Calculated properties

Crystal & Symmetry & Functional & Result \\
\hline
C5H3NO3S & Pna21 & r2SCAN+rVV10 & energy above the hull (EAH) 523 meV atom⁻¹; cohesion energy 4.88 eV atom⁻¹; ρ$_{calc}$ 1.78 g/cm^3 \\
FrNaHgSe$_{2}$ & Cmme, orthorhombic & HSE06 & calculated energy gap 2.8 eV \\